Calculated properties

With DFT-r2SCAN, we obtain for rhombohedral InLaS2 (No. 160) an electron band mass of 1.48 m_e.

With DFT-PBEsol, we obtain for trigonal CdF6GaIn (No. 149) an electron band mass of 0.50 m_e.

With HSEsol, we obtain for CdZn5S5Se (P3m1) an electron band mass of 0.19 m_e.

With DFT-r2SCAN, we obtain for LuHTeSe (Pm) an electron band mass of 0.72 m_e.

Calculations on monoclinic CdGeS4SnZn (No. 6) with DFT-HSE06 yield an electron band mass of 0.53 m_e.

Calculations on CsYIn2Cl6 (R3) with HISS yield an electron band mass of 1.10 m_e.

With DFT-HSE06, we obtain for Mg5ZnSe6 (Cm) an electron band mass of 0.20 m_e.

Calculations on triclinic Cu2Hg2S5Sc2Te (No. 1) with DFT-r2SCAN yield an electron band mass of 0.34 m_e.

With rev-vdW-DF2, we obtain for rhombohedral Br6Ga2Ra (No. 146) an electron band mass of 1.20 m_e.

With DFT-r2SCAN, we obtain for monoclinic InK2O4Y (No. 10) an electron band mass of 0.36 m_e.

With DFT (LDA), we obtain for monoclinic H2LiNaS2 (No. 5) an electron band mass of 0.40 m_e.

With DFT-PBEsol, we obtain for trigonal CdI6RhTl (No. 149) an electron band mass of 0.58 m_e.

Calculations on tetragonal Cl2Cs2F4S (No. 87) with DFT-PBEsol (remark: doubtful) yield an electron band mass of 2.18 m_e.

Calculations on monoclinic HfN3NaZr (No. 12) with DFT-r2SCAN (remark: doubtful) yield an electron band mass of 0.72 m_e.

Calculations on Cs2AuSb (Cmcm) with rMS-RPBEl yield an electron band mass of 0.55 m_e.

With r²SCAN+rVV10, we obtain for rhombohedral Al3O7P (No. 160) an electron band mass of 0.43 m_e.

With DFT-r2SCAN, we obtain for NaBiOTe (P4/nmm) an electron band mass of 0.18 m_e.

Calculations on Bi3Tl3Se2STe3 (Cm) with DFT-HSE06 yield an electron band mass of 0.13 m_e.

With DFT-PBEsol, we obtain for triclinic Mg3S4TeZn2 (No. 1) an electron band mass of 0.20 m_e.

Calculations on Ca2SrHf2O7 (I4/mmm) with DFT-r2SCAN yield an electron band mass of 0.52 m_e.

With HISS, we obtain for orthorhombic Ag2AsBaPSr (No. 44) an electron band mass of 0.10 m_e.

With vdW-DF3-opt2, we obtain for tetragonal AgCdNaS4Sn (No. 82) an electron band mass of 0.17 m_e.

Calculations on tetragonal CsH8Pd2Rb3 (No. 81) with SOGGA yield an electron band mass of 1.03 m_e.

Calculations on Cs2P2S5O (Imm2) with DFT-PBEsol (remark: doubtful) yield an electron band mass of 0.73 m_e.

Calculations on CdIn2SnO6 (R-3) with DFT-PBEsol yield an electron band mass of 0.17 m_e.

With DFT-r2SCAN, we obtain for tetragonal O2SSrZr (No. 99) an electron band mass of 0.52 m_e.

With MN15-L, we obtain for Cd3ZnS3Te (Pm) an electron band mass of 0.16 m_e.

With DFT-PBEsol, we obtain for InAl4P5 (I-4) (remark: doubtful) an electron band mass of 0.33 m_e.

With DFT-r2SCAN, we obtain for orthorhombic AgS2Y (No. 19) an electron band mass of 1.08 m_e.

Calculations on tetragonal As4Mg2SiSn (No. 82) with r²SCAN+D3(BJ)-ATM (remark: doubtful) yield an electron band mass of 0.15 m_e.

With PBEsol+D3(BJ), we obtain for hexagonal Cl2IRb (No. 194) an electron band mass of 0.84 m_e.

With PBEsol+D3(BJ), we obtain for MgCd4Se4S (P1) an electron band mass of 0.11 m_e.